{"formula": "RbK2Cu3P2", "sg": "R-3m", "xc": "PET-OMat-S+D3(BJ) (machine-learned potential)", "mean atomic volume [A^3/atom]": 22.6}
{"formula": "Na2TlInBr4", "sg": "P2/m", "case": "P2/m order with 62% unlike pairs", "xc": "PET-MAD-S 1.6 (machine-learned potential)", "mean atomic volume [A^3/atom]": 32.6}
{"formula": "CaCd2AsSb", "sg": "P3m1", "xc": "r2SCAN meta-GGA", "mean atomic volume [A^3/atom]": 26.7}
{"formula": "La2P", "sg": "I4/mmm", "case": "-2.25% biaxial strain in the (001) plane", "xc": "DFT (PBEsol)", "mean atomic volume [A^3/atom]": 25.2}